Calculated properties

Q: What does r²SCAN on r²SCAN+rVV10 geometries give for the reaction La-O + HBr → La-Br + H-O of one molecule with one La-O bond in La$_2$O$_3$ in non-crystalline form (at one 2.53 Å bond picked for a low transition state, with the attacked La bonded to 6 O, and the leaving O to 4 La at angles of 98°, 106° and 139° to the bond) (remark: the same calculation in r2SCAN+rVV10 missed its lab check on reaction energies; a learned potential made the glass; other bonds change too; the search is unsure in glasses with a metal; the molecule falls apart with no barrier; the attacked bond doesn't fully break; includes a lasting rearrangement of the glass)?
A: The energy change on reaction, starting from the free gas and the gas-free glass (negative when favoured) is -2.25 eV.

Task: estimate the r²SCAN+rVV10 result for polar orthorhombic Hf$_{0.5}$Zr$_{0.5}$O$_2$ (space group 29) with cation-site Sr at 6.25% and compensating O vacancies on 3.12% of the O sublattice ((111) film at +2% biaxial strain, one quasi-random Hf15Zr15Sr2O62 cell, uniform polarization reversal with oxygen crossing the cation planes, through Pbcm).
Answer: mean anion displacement relative to the cations 0.738 angstrom and effective charge per anion over the polarization reversal path -2.01 e

Q: What does LAK on r²SCAN geometries give for an O atom (bonded to 1 In and 2 Ga; 2.76 Å from the defect) at interstitial H (charge +1; as a hydroxyl; nearest metals Ga at 2.5 Å, In at 2.6 Å, Ga at 2.6 Å, In at 2.7 Å and In at 2.8 Å) in amorphous In-Ga-Zn oxide (In:Ga:Zn = 3:2:1) (remark: such values missed their lab check; a learned potential made the glass)?
A: The ¹⁷O QCC (C_Q) is 3.60 MHz.

Q: What does HSE06 give for oxygen interstitial near the heterointerface of an amorphous HfO$_2$ film on amorphous InGa$_3$Zn$_2$O$_8$ (3.1 Å into the amorphous HfO2 from interface 1, bonded to 1 Hf + 2 O at charge +2, bonded to 4 Hf at charge -2) (remark: one site in one model; the defect moves or rebonds away from this site; this method missed its lab check; includes rebonding)?
A: The vertical CTL (+1 → 0) referenced to the VBM of a-InGa$_3$Zn$_2$O$_8$ is 3.49 eV, the relaxation energy after the vertical transition from charge +1 to 0 is 1.70 eV, the vertical CTL (0 → +1) referenced to the VBM of a-InGa$_3$Zn$_2$O$_8$ is 0.53 eV, the relaxation energy after the vertical transition from charge 0 to +1 is 1.26 eV and the total mass-weighted displacement, +1/0 is 8.5 amu^½ Å.

Task: estimate the PBEsol on r²SCAN geometries result for In on Ni's site in amorphous Ni55W45 (mean over sites) (remark: not checked against measurements; a learned potential made the glass; only 1 site gave a value; sites were chosen for an easy hop of the host's atom).
Answer: binding energy of the solute–V_Ni pair at neighbouring sites (positive = bound) -0.45 eV

Q: What does r²SCAN+rVV10 give for the reaction P-O + HBr → P-Br + H-O of one molecule with one P-O bond in borophosphosilicate glass with three B and two P to 14 Si (modelled as Si28B6P4O75) (at one 1.58 Å bond picked as typical, with the attacked P bonded to 4 O, and the leaving O to 1 B and 1 P at an angle of 140° to the bond) (remark: this method missed its lab check on reaction energies; the glass is a bond-switching model; other bonds change too)?
A: The ΔG of reaction at 25 °C, 1 bar per gas is 1.12 eV, the ΔG of reaction at 400 °C, 1 bar per gas is 1.68 eV and the ΔG of reaction at 900 °C, 1 bar per gas is 2.40 eV.

Task: estimate the r²SCAN result for an orthorhombic zirconium disilicide(010) slab (Cmcm, No. 63) (C49 structure, axes c < a < b, 22.3 Å slab, with a stepped cut in a cell of 3.67 × 7.37 Å, on one of the slab's two faces, for the Zr atom 2.27 Å below the outermost atom).
Answer: Bader charge 1.41 e and closest Zr-Si contact 2.697 angstrom

Q: What does GGA-PBEsol give for wurtzite AlN with Zn on 16.7% of the cation sites and Hf on 16.7% of the cation sites ((0001) film at -3% biaxial strain, one quasi-random Al32Zn8Hf8N48 cell, uniform polarization reversal through the layered hexagonal structure) (remark: not checked against measurements)?
A: The barrier height for polarization switching is 488.7 meV per formula unit, the energy of the polarization-reversed state with respect to the starting state, for a fixed dopant arrangement is -7.6 meV per formula unit and the P$_s$ = ΔP/2 along the c axis is 137.0 μC cm⁻².

Q: What does r²SCAN give for an O atom (bonded to 2 Ga and 1 Zn; 3.57 Å from the defect) at an O vacancy (charge 0; the missing O was bonded to 2 Ga and 1 Zn; nearest metals Ga at 1.0 Å, Ga at 2.0 Å, Zn at 2.4 Å, Zn at 3.1 Å and Zn at 3.6 Å) in amorphous InGaZnO_x (In/Ga/Zn molar ratio 1/3/6) (remark: such values missed their lab check; a learned potential made the glass)?
A: The ¹⁷O QCC (C_Q) is 4.82 MHz and the electric field gradient asymmetry parameter is 0.37.

Q: What does RPBE on r²SCAN geometries give for Be solute in cubic trinickel silicide (Pm$\bar{3}$m, No. 221) (rich limits set by the pure elements or spontaneous vacancies, ignoring other compounds) (remark: the same calculation in r2SCAN missed its lab check; this route is in doubt)?
A: The equilibrium activation energy for diffusion by the Ni vacancy mechanism, relative to its most stable site (Ni-rich limit) is 2.67 eV and the activation energy for Ni-vacancy-mediated diffusion at equilibrium under Si-rich conditions, referenced to the most stable site is 1.72 eV.

Task: estimate the LAK on r²SCAN geometries result for a Zn atom (bonded to 4 O; 3.24 Å from the defect) at an O vacancy (charge 0; the missing O was bonded to 1 In and 2 Zn; nearest metals In at 1.3 Å, Zn at 1.7 Å, Zn at 2.7 Å, Zn at 2.8 Å and Zn at 3.2 Å) in amorphous InGaZnO_x (In/Ga/Zn molar ratio 5/1/6) (remark: such values missed their lab check; a learned potential made the glass; includes a lasting rearrangement of the glass; the sign means little, as η is near 1).
Answer: C_Q(⁶⁷Zn) 38.4 MHz

Task: estimate the r²SCAN result for an O atom (bonded to 2 In and 2 Ga; 3.89 Å from the defect) at an O vacancy holding two H (charge +2; as one H on metal and a hydroxyl; the missing O was bonded to 2 In and 2 Ga; nearest metals Ga at 2.0 Å, In at 2.3 Å, Ga at 2.3 Å, In at 3.0 Å and In at 3.3 Å) in a-InGaO (In:Ga = 1:1) (remark: not checked against measurements; a learned potential made the glass; without the cell's charged background, about 0.2 eV higher per unit of positive charge; with the core hole its sign may differ).
Answer: initial-state chemical shift of the O 1s binding energy from its mean in the defect-free film 0.48 eV and initial-state O 1s core-level binding energy shift relative to the same atom in the defect-free structure 0.04 eV

Task: estimate the r²SCAN result for a Zn atom (neighbours O at 1.88, 1.92 and 1.93 Å; nearest metal Zn at 2.80 Å; 2.32 Å from the defect) at an O vacancy with one H 4.2 Å away (charge 0; as H on metal; the missing O was bonded to 2 In and 1 Ga; the metals nearest to the vacant site are Ga at 1.9 Å, Zn at 1.9 Å, Zn at 2.3 Å, In at 3.1 Å and Ga at 3.8 Å) in amorphous InGaZnO_x (In/Ga/Zn molar ratio 1/3/2) (remark: not checked against measurements; a learned potential made the glass; the isotropic part lacks core polarization; this form is never the stable one in HSE06).
Answer: isotropic ⁶⁷Zn hyperfine coupling constant 16.4 MHz, smallest-magnitude ⁶⁷Zn A-tensor principal component 13.5 MHz, ⁶⁷Zn HFC tensor principal value of intermediate magnitude 15.2 MHz and principal value of A(⁶⁷Zn) with the largest magnitude 20.5 MHz

Task: estimate the LAK on r²SCAN geometries result for an O atom (bonded to 3 Ga; 2.47 Å from the defect) at an O vacancy holding one H (charge -1; as H on metal; the missing O was bonded to 1 Ga and 2 Zn; nearest metals Zn at 1.3 Å, Zn at 2.0 Å, Ga at 2.7 Å, Ga at 3.2 Å and Ga at 3.4 Å) in amorphous Ga-Zn oxide (Ga:Zn = 1:2) (remark: such values missed their lab check; a learned potential made the glass; metals trap two of the electrons, and in HSE06 such forms are almost never as stable as charge +1).
Answer: ¹⁷O QCC (C_Q) 6.18 MHz

Task: estimate the PBEsol ΔSCF on r²SCAN+rVV10 geometries result for a C atom (bonded to H and 2 C, and to Mo of the surface; C-C 1.48 to 1.50 Å, C-surface Mo 2.15 Å) of intact adsorbed Mo(C6H6)2 on clean (110) surface of molybdenum (coverage 0.89 per nm²) (remark: not checked against measurements; partly dissociated, with a bond stretched by over 18%).
Answer: core-level C 1s binding-energy shift (relative to C bonded to H, 2 C and Mo in gaseous Mo(C6H6)2, after adding the adsorbate-free surface's work function) -1.64 eV

Task: estimate the RPBE//rev-vdW-DF2 result for the splitting of adsorbed Si$_2$Cl$_6$ into adsorbed SiCl$_2$SiCl$_3$ and one chlorine adatom on Si-terminated NiSi$_2$(111) with silicon predeposited at an areal density of 15.6 atoms/nm² (1.15 nm² cell) (remark: it binds differently on the clean surface).
Answer: change in transition-state energy from the clean surface, with both energies relative to the gas 0.04 eV

Task: estimate the rev-vdW-DF2 result for an ordered monolayer of the thiol C12H26S (R-SH → RS* + ½ H2, R = dodecyl) on (110) face of bare copper (4.46 molecules per nm², 2 per cell) (remark: this kind of calculation missed its lab check; without the metal adatoms that real thiolates bind; such changes were mostly too negative; a thicker slab binds a little more weakly).
Answer: ΔΦ -0.73 eV

Task: estimate the HSE06 result for Na substituting for Hf in 1T-hafnium disulfide.
Answer: ε(1+/3-) − E$_v$ 0.55 eV and E$_c$ − ε(1+/3-) 1.31 eV

Q: What does r²SCAN + T-matrix give for vanadium substituting for In in rhombohedral indium gallium zinc oxide (R3m, No. 160) (ordered model, charge +2) (remark: not checked against measurements; the defect's scattering is probably a little low; a charged defect's resonance can depend on the cell's size; the change in the bonds probably reaches beyond the atoms calculated; the real, disordered material conducts heat much less well)?
A: The lowest resonance frequency of phonon scattering from scattering phase shifts, sharp and broad resonances alike is 2.4 THz.

Q: What does HSE06 give for Ga_Si near the SiO$_2$/GaN polar-face interfaces (1.3 Å into the amorphous SiO2 from interface 2, the N face, (000-1), of GaN against SiO2, at a site bonded to 1 N + 3 O) (remark: one site in one model; involves a charge at which the stack's own anions bond to each other; this method missed its lab check)?
A: The U_eff = E(q+1) + E(q−1) − 2E(q) at q = 0 is -0.85 eV.

Task: estimate the transition-state theory with Eckart tunneling on r²SCAN-D4//ωB97X-D3(BJ) result for the gas-phase protolysis TaBr5 + H2O2 → Ta(OOH)Br4 + HBr (remark: the same calculation in ωB97M-V missed its lab check on rates).
Answer: log10(k$_∞$/cm³ molecule⁻¹ s⁻¹) at 100 °C -14.4, log10(k$_∞$/cm³ molecule⁻¹ s⁻¹) at 200 °C -14.3, log10(k$_∞$/cm³ molecule⁻¹ s⁻¹) at 300 °C -14.2 and log10(k$_∞$/cm³ molecule⁻¹ s⁻¹) at 400 °C -14.1

Q: What does PW6B95-D3(BJ)//ωB97X-D3(BJ) give for the gas-phase oxidative addition IrCl3 + N2H4 → Ir(NH2)2Cl3 (remark: the same calculation in ωB97M-V missed its lab check on activation energies; DFT didn't confirm the whole path; part of the path wasn't followed, so the barrier may be higher; strong spin-orbit coupling is left out)?
A: The ΔH$_{TS}$ (298 K, singlet, step 2 of 2, vs. separated reactants) is -135.1 kJ/mol.

Task: estimate the HSE06 result for oxygen at an interstitial site near the junction of monoclinic-phase HfO$_2$(001) and amorphous SiO$_2$ (5.5 Å into the amorphous SiO2 from interface 1, bonded to 1 O at charge +2, bonded to 2 Si at charge -2) (remark: one site in one model; its depth differs with its charge; this method missed its lab check).
Answer: A$_{iso}$(17O) of the atom with the highest spin population, q = +1 -45.5 MHz

Q: What does HSE06 give for an Al vacancy neighboring Y substituting for Al in α-alumina (R$\bar{3}$c, No. 167) (charge 0, spin 1/2, about C1 symmetry, nucleus: O with 4 Al at 1.84 to 2.01 Å, 2.51 Å from the atom with the most spin) (remark: a lower, rearranged state exists)?
A: The p-orbital spin population in the atom's PAW sphere is 0.079 electrons.